Cu2MgIn2S5 (Cm) | HSE06 hybrid DFT | heat of formation: -0.81 eV/atom